Calculated properties

Calculations on PdRhO2 in R-3m with Boltzmann equation in r2SCAN (remark: without scattering by electrons; metallic, and in good metals electrons carry most of the heat; the lattice part leaves out scattering by electrons, so may be too high) yield a r²SCAN Wiedemann-Franz electronic thermal conductivity κel at 300 K of 54.00 W/mK, a ratio of κL in the most conductive direction to that in the least conductive at 300 K (Boltzmann transport, r²SCAN) of 1.01, a lowest directional κL at 300 K (r2SCAN) of 80.36 W/mK and a mean κ_lat at T = 300 K obtained by solving the phonon Boltzmann equation with r2SCAN force constants of 80.57 W/mK.

Calculations on Sr2ZnSbP in Cmc21 with DFT-r2SCAN yield a low-frequency dielectric constant of 16.0.

With AMSET without the carriers' screening of phonons (r2SCAN's bands fitted to HSE06's, with spin-orbit coupling), we obtain for TlIn5S7 in P21/m (temperature: 900, bands: hse06, carriers: holes, doping: 19) a Seebeck coefficient calculated with AMSET at 900 K and a hole concentration of 10¹⁹ cm⁻³ of 344 μV/K, an AMSET power factor S²σ at optimal hole doping at 900 K of 1.8 μW/(cm K²), a (S²σ)_max for hole doping along the highest-PF axis (AMSET, T = 900 K) of 3.5 μW/(cm K²), a p-type power factor anisotropy at 900 K (AMSET, best-axis peak over worst-axis value at the same doping) of 5.8 and a peak p-type ZT at 900 K with an assumed lattice thermal conductivity of 0.15.

With DFT-r2SCAN, we obtain for BeZnSn2As4 in I-4 (temperature: 300) a largest eigenvalue of κ_lat (r2SCAN, phonon BTE, T = 300 K) of 19.23 W/mK, an isotopically pure average lattice thermal conductivity at 300 K (r2SCAN, BTE) of 19.41 W/mK, a r2SCAN BTE 4ph share of heat-carrying phonon scattering at T = 300 K of 10.1 %, a mean free path above which phonons carry half of the heat at 300 K (Boltzmann transport, r²SCAN) of 202.9 nm, an a-axis lattice thermal conductivity at 300 K (r2SCAN, phonon BTE) of 19.23 W/mK and a b-axis κl at T = 300 K obtained by solving the BTE with the r²SCAN functional of 19.23 W/mK.